Computed values

formula; case; theory; remark; ¹⁷O C_Q [MHz]
amorphous Ga-Zn oxide (Ga:Zn = 1:5); "O atom (bonded to 4 Zn; 2.76 Å from the defect) at an O vacancy (charge 0; the missing O was bonded to 4 Zn; nearest metals Zn at 1.4 Å, Zn at 1.9 Å, Zn at 1.9 Å, Ga at 3.3 Å and Zn at 3.5 Å)"; LAK on r2SCAN geometries; "such values missed their lab check; a learned potential made the glass"; -2.56